r2SCAN meta-GGA predicts that Nb-site Pt (Pt_Nb) in C15 NbCr2 (substituted fraction x = 1/8) has an a of 6.883 Å, a mean dopant–neighbour distance over the 16 closest atoms of 2.864 Å and a relative change in volume per atom of -1.320 %. r²SCAN+D3(BJ) gives Zr-site Sn (Sn_Zr) in monoclinic ZrS3 [P21/m, no. 11] (substituted fraction x = 1/8) an a of 5.142 Å, a length of lattice vector b of 3.669 Å, a c lattice constant of 9.096 Å, a mean dopant–neighbour distance over the 8 closest atoms of 2.765 Å and a relative change in volume per atom of 2.293 %. When LiYF4 (I41/a) is measured, a = 5.16 Å (single crystal) and the density is 3.99 g/cm³ (tetragonal, single crystal, undoped). GGA-PBEsol predicts that LiYF4 [I41/a] has an a of 5.157 Å, a c lattice constant of 10.66 Å, a mass per unit volume of 4.025 g/cm3, a mean nearest-neighbour distance of 1.951 Å and a mean Y–neighbor distance (8 nearest neighbors) of 2.262 Å. r2SCAN meta-GGA gives Sn-site Cr (Cr_Sn) in L12 Pd3Sn [Pm-3m, no. 221] (substituted fraction x = 1/8) an a of 3.990 Å, a mean dopant–neighbour distance over the 12 closest atoms of 2.801 Å and a relative change in volume per atom of -0.906 %. r2SCAN meta-GGA predicts that Ti-site Bi (Bi_Ti) in B11 TiAg [P4/nmm, no. 129] (substituted fraction x = 1/16) has an a of 2.905 Å, a c lattice constant of 8.247 Å, a mean dopant–neighbour distance over the 12 closest atoms of 2.947 Å and a relative change in volume per atom of 1.531 %. r2SCAN meta-GGA predicts that tetragonal Ca2Ga2Al5 [P4/mmm, no. 123] has an a of 4.174 Å and a c lattice constant of 10.19 Å. r2SCAN meta-GGA predicts that Sb-site Si (Si_Sb) in cubic IrSbTe [P213, no. 198] (substituted fraction x = 1/8) has an a of 6.412 Å, a mean dopant–neighbour distance over the 4 closest atoms of 2.561 Å and a relative change in volume per atom of -1.624 %. Measurements on TiO2 (I41/amd) find a = 3.784, c = 9.515 Å (anatase). HSE06 hybrid DFT gives anatase TiO2 [I41/amd] an a of 3.760 Å and a c lattice constant of 9.588 Å.